DFT results

The etch step (*Si)2(*SiCl)Si• + NF3(g) → (*Si)2(*SiCl)SiF + NF2(g) (the dangling bond taking F from NF3) on (2×1)-reconstructed Si(100) surface with each dimer atom capped by a single Cl (1.18 nm² cell) was studied in HSE06-D3(BJ)//r2SCAN+rVV10 (remark: this method missed its lab check on barriers; semilocal DFT tends to lower or remove radicals' barriers), where its ΔE‡ relative to the adsorbed reactants equals 0.26 eV, its E_TS (relative to separated reactants) equals 0.13 eV, its energy barrier for the back reaction from the adsorbed product complex equals 3.36 eV and its overall activation barrier including desorption (largest uphill energy difference from any state to a later one) equals 0.26 eV.
Within r2SCAN+rVV10, the reaction CF3COOH → O2CCF3* + H* (opening one of the surface's Si-O bonds) on methyl-terminated amorphous SiO2 with residual OH (2.8 Si-CH3 and 1.4 OH per nm²), a model of SiOCH (1.45 nm² cell) (remark: this method missed its lab check on barriers; one patch of a glass that a learned potential made; the slab may have a lower form) is found to have a transition-state energy relative to the adsorbed state of 1.61 eV and an apparent activation energy relative to the separated reactants of 0.77 eV.